Within HSE06 + spin-orbit coupling, electrons in AgAlGeS4 (space group I-4) is found to have a 600 K Seebeck coefficient when doped to 1e+18 carriers per cubic centimeter of -717 μV/K, a 600 K Seebeck coefficient when doped to 1e+19 carriers per cubic centimeter of -520 μV/K, a 600 K Seebeck coefficient when doped to 1e+20 carriers per cubic centimeter of -327 μV/K and a 600 K Seebeck coefficient when doped to 1e+21 carriers per cubic centimeter of -151 μV/K. Within HSE06 + spin-orbit coupling, electrons in HgCd4Se5 (space group R3m) is found to have a 600 K Seebeck coefficient when doped to 1e+18 carriers per cubic centimeter of -278 μV/K and a 600 K Seebeck coefficient when doped to 1e+19 carriers per cubic centimeter of -115 μV/K. Within r²SCAN + spin-orbit coupling, holes in Li2Sn(OH)6 (space group P21/c) (remark: The holes are so heavy that they may hop rather than move in bands, which the calculation assumes) is found to have a 600 K Seebeck coefficient when doped to 1e+18 carriers per cubic centimeter of 802 μV/K, a 600 K Seebeck coefficient when doped to 1e+19 carriers per cubic centimeter of 604 μV/K, a 600 K Seebeck coefficient when doped to 1e+20 carriers per cubic centimeter of 406 μV/K and a 600 K Seebeck coefficient when doped to 1e+21 carriers per cubic centimeter of 209 μV/K. Within HSE06 + spin-orbit coupling, holes in PbReO4Cl (space group Pmn21) is found to have a 600 K Seebeck coefficient when doped to 1e+18 carriers per cubic centimeter of 742 μV/K, a 600 K Seebeck coefficient when doped to 1e+19 carriers per cubic centimeter of 544 μV/K, a 600 K Seebeck coefficient when doped to 1e+20 carriers per cubic centimeter of 346 μV/K and a 600 K Seebeck coefficient when doped to 1e+21 carriers per cubic centimeter of 155 μV/K. Conduction electrons in Ag2HfTeO6 (space group R3) was studied in HSE06 + spin-orbit coupling, where its 600 K Seebeck coefficient when doped to 1e+18 carriers per cubic centimeter equals -460 μV/K, its 600 K Seebeck coefficient when doped to 1e+19 carriers per cubic centimeter equals -266 μV/K and its 600 K Seebeck coefficient when doped to 1e+20 carriers per cubic centimeter equals -102 μV/K. Conduction electrons in rhombohedral tricalcium silicate was studied in HSE06 + spin-orbit coupling, where its 600 K Seebeck coefficient when doped to 1e+18 carriers per cubic centimeter equals -489 μV/K, its 600 K Seebeck coefficient when doped to 1e+19 carriers per cubic centimeter equals -293 μV/K and its 600 K Seebeck coefficient when doped to 1e+20 carriers per cubic centimeter equals -121 μV/K. Within r²SCAN + spin-orbit coupling, mobile holes (h⁺) in antifluorite sodium telluride is found to have a 600 K Seebeck coefficient when doped to 1e+18 carriers per cubic centimeter of 734 μV/K, a 600 K Seebeck coefficient when doped to 1e+19 carriers per cubic centimeter of 536 μV/K, a 600 K Seebeck coefficient when doped to 1e+20 carriers per cubic centimeter of 340 μV/K and a 600 K Seebeck coefficient when doped to 1e+21 carriers per cubic centimeter of 161 μV/K. Within HSE06 hybrid DFT, conduction electrons in B1 holmium phosphide is found to have a 600 K Seebeck coefficient when doped to 1e+18 carriers per cubic centimeter of -10 μV/K, a 600 K Seebeck coefficient when doped to 1e+19 carriers per cubic centimeter of -10 μV/K, a 600 K Seebeck coefficient when doped to 1e+20 carriers per cubic centimeter of -13 μV/K and a 600 K Seebeck coefficient when doped to 1e+21 carriers per cubic centimeter of -30 μV/K. Within HSE06 + spin-orbit coupling, mobile holes (h⁺) in ScAlF6 (space group Fm-3m) is found to have a 600 K Seebeck coefficient when doped to 1e+18 carriers per cubic centimeter of 867 μV/K, a 600 K Seebeck coefficient when doped to 1e+19 carriers per cubic centimeter of 669 μV/K, a 600 K Seebeck coefficient when doped to 1e+20 carriers per cubic centimeter of 470 μV/K and a 600 K Seebeck coefficient when doped to 1e+21 carriers per cubic centimeter of 271 μV/K. Within HSE06 + spin-orbit coupling, electrons in YCuPb (space group P63mc) is found to have a 600 K Seebeck coefficient when doped to 1e+18 carriers per cubic centimeter of -27 μV/K, a 600 K Seebeck coefficient when doped to 1e+19 carriers per cubic centimeter of -27 μV/K, a 600 K Seebeck coefficient when doped to 1e+20 carriers per cubic centimeter of -27 μV/K and a 600 K Seebeck coefficient when doped to 1e+21 carriers per cubic centimeter of -27 μV/K. Within HSE06 + spin-orbit coupling, mobile holes (h⁺) in In3AsSe3 (space group Pmn21) is found to have a 600 K Seebeck coefficient when doped to 1e+18 carriers per cubic centimeter of 621 μV/K, a 600 K Seebeck coefficient when doped to 1e+19 carriers per cubic centimeter of 423 μV/K, a 600 K Seebeck coefficient when doped to 1e+20 carriers per cubic centimeter of 227 μV/K and a 600 K Seebeck coefficient when doped to 1e+21 carriers per cubic centimeter of 67 μV/K. Mobile holes (h⁺) in BeZnGe2As4 (space group I-42m) was studied in r²SCAN + spin-orbit coupling (remark: The undoped crystal's own electrons and holes change the coefficient by 10 μV/K or more up to 10¹⁹ per cm³ at 300 K, up to 10²⁰ at 600 K and up to 10²⁰ at 900 K, and the second set's often at heavier doping and lower temperature too. Those values, of which some even have their sign reversed, hang on the gap, and on giving electrons and holes the same relaxation time. r2SCAN can close a real gap. HSE06 gives these bands a gap of 0.37 eV), where its 600 K Seebeck coefficient when doped to 1e+18 carriers per cubic centimeter equals -50 μV/K, its 600 K Seebeck coefficient when doped to 1e+19 carriers per cubic centimeter equals 30 μV/K, its 600 K Seebeck coefficient when doped to 1e+20 carriers per cubic centimeter equals 167 μV/K and its 600 K Seebeck coefficient when doped to 1e+21 carriers per cubic centimeter equals 72 μV/K. Conduction electrons in Ag3Bi3TiS8 (space group R-3m) was studied in HSE06 + spin-orbit coupling, where its 600 K Seebeck coefficient when doped to 1e+18 carriers per cubic centimeter equals -664 μV/K, its 600 K Seebeck coefficient when doped to 1e+19 carriers per cubic centimeter equals -470 μV/K, its 600 K Seebeck coefficient when doped to 1e+20 carriers per cubic centimeter equals -289 μV/K and its 600 K Seebeck coefficient when doped to 1e+21 carriers per cubic centimeter equals -149 μV/K. Within r²SCAN + spin-orbit coupling, conduction electrons in Ca2GeSe3 (space group Immm) is found to have a 600 K Seebeck coefficient when doped to 1e+18 carriers per cubic centimeter of -580 μV/K, a 600 K Seebeck coefficient when doped to 1e+19 carriers per cubic centimeter of -382 μV/K, a 600 K Seebeck coefficient when doped to 1e+20 carriers per cubic centimeter of -190 μV/K and a 600 K Seebeck coefficient when doped to 1e+21 carriers per cubic centimeter of -58 μV/K. Conduction electrons in AuAsO4 (space group C2/c) was studied in HSE06 + spin-orbit coupling, where its 600 K Seebeck coefficient when doped to 1e+18 carriers per cubic centimeter equals -798 μV/K, its 600 K Seebeck coefficient when doped to 1e+19 carriers per cubic centimeter equals -600 μV/K, its 600 K Seebeck coefficient when doped to 1e+20 carriers per cubic centimeter equals -402 μV/K and its 600 K Seebeck coefficient when doped to 1e+21 carriers per cubic centimeter equals -210 μV/K. Mobile holes (h⁺) in alpha-stannous tungstate was studied in HSE06 + spin-orbit coupling, where its 600 K Seebeck coefficient when doped to 1e+18 carriers per cubic centimeter equals 771 μV/K, its 600 K Seebeck coefficient when doped to 1e+19 carriers per cubic centimeter equals 572 μV/K, its 600 K Seebeck coefficient when doped to 1e+20 carriers per cubic centimeter equals 374 μV/K and its 600 K Seebeck coefficient when doped to 1e+21 carriers per cubic centimeter equals 177 μV/K. Within HSE06 hybrid DFT, conduction electrons in Y3Al5O12 garnet is found to have a 600 K Seebeck coefficient when doped to 1e+18 carriers per cubic centimeter of -591 μV/K, a 600 K Seebeck coefficient when doped to 1e+19 carriers per cubic centimeter of -394 μV/K, a 600 K Seebeck coefficient when doped to 1e+20 carriers per cubic centimeter of -206 μV/K and a 600 K Seebeck coefficient when doped to 1e+21 carriers per cubic centimeter of -49 μV/K. Mobile holes (h⁺) in BaSr5Te6 (space group C2/m) was studied in HSE06 + spin-orbit coupling, where its 600 K Seebeck coefficient when doped to 1e+18 carriers per cubic centimeter equals 555 μV/K, its 600 K Seebeck coefficient when doped to 1e+19 carriers per cubic centimeter equals 358 μV/K, its 600 K Seebeck coefficient when doped to 1e+20 carriers per cubic centimeter equals 175 μV/K and its 600 K Seebeck coefficient when doped to 1e+21 carriers per cubic centimeter equals 55 μV/K. Holes in LiYMo2O8 (space group P-1) was studied in r²SCAN + spin-orbit coupling (remark: The holes are so heavy that they may hop rather than move in bands, which the calculation assumes), where its 600 K Seebeck coefficient when doped to 1e+18 carriers per cubic centimeter equals 813 μV/K, its 600 K Seebeck coefficient when doped to 1e+19 carriers per cubic centimeter equals 615 μV/K, its 600 K Seebeck coefficient when doped to 1e+20 carriers per cubic centimeter equals 416 μV/K and its 600 K Seebeck coefficient when doped to 1e+21 carriers per cubic centimeter equals 218 μV/K. Within HSE06 + spin-orbit coupling, mobile holes (h⁺) in barium ditelluride (space group I4/mcm) is found to have a 600 K Seebeck coefficient when doped to 1e+18 carriers per cubic centimeter of 504 μV/K, a 600 K Seebeck coefficient when doped to 1e+19 carriers per cubic centimeter of 309 μV/K, a 600 K Seebeck coefficient when doped to 1e+20 carriers per cubic centimeter of 136 μV/K and a 600 K Seebeck coefficient when doped to 1e+21 carriers per cubic centimeter of 46 μV/K. Conduction electrons in ordered ZnTe0.5S0.5 (space group Cm) was studied in r²SCAN + spin-orbit coupling, where its 600 K Seebeck coefficient when doped to 1e+18 carriers per cubic centimeter equals -350 μV/K, its 600 K Seebeck coefficient when doped to 1e+19 carriers per cubic centimeter equals -168 μV/K and its 600 K Seebeck coefficient when doped to 1e+20 carriers per cubic centimeter equals -62 μV/K. Conduction electrons in Ba3In2O6 (space group I4/mmm) was studied in HSE06 + spin-orbit coupling, where its 600 K Seebeck coefficient when doped to 1e+18 carriers per cubic centimeter equals -480 μV/K, its 600 K Seebeck coefficient when doped to 1e+19 carriers per cubic centimeter equals -286 μV/K and its 600 K Seebeck coefficient when doped to 1e+20 carriers per cubic centimeter equals -118 μV/K. Mobile holes (h⁺) in Tl2SnO3 (space group Pnma) was studied in HSE06 + spin-orbit coupling, where its 600 K Seebeck coefficient when doped to 1e+18 carriers per cubic centimeter equals 633 μV/K, its 600 K Seebeck coefficient when doped to 1e+19 carriers per cubic centimeter equals 434 μV/K, its 600 K Seebeck coefficient when doped to 1e+20 carriers per cubic centimeter equals 235 μV/K and its 600 K Seebeck coefficient when doped to 1e+21 carriers per cubic centimeter equals 45 μV/K. Within r²SCAN + spin-orbit coupling, mobile holes (h⁺) in InSbSe2 (space group R-3m) (remark: The undoped crystal's own electrons and holes change the coefficient by 10 μV/K or more up to 10²⁰ per cm³ at 300 K, up to 10²⁰ at 600 K and up to 10²⁰ at 900 K, and the second set's often at heavier doping and lower temperature too. Those values hang on the overlap, and on giving electrons and holes the same relaxation time. r2SCAN can close a real gap. HSE06 gives these bands no gap) is found to have a 600 K Seebeck coefficient when doped to 1e+18 carriers per cubic centimeter of 26 μV/K, a 600 K Seebeck coefficient when doped to 1e+19 carriers per cubic centimeter of 34 μV/K, a 600 K Seebeck coefficient when doped to 1e+20 carriers per cubic centimeter of 92 μV/K and a 600 K Seebeck coefficient when doped to 1e+21 carriers per cubic centimeter of 71 μV/K.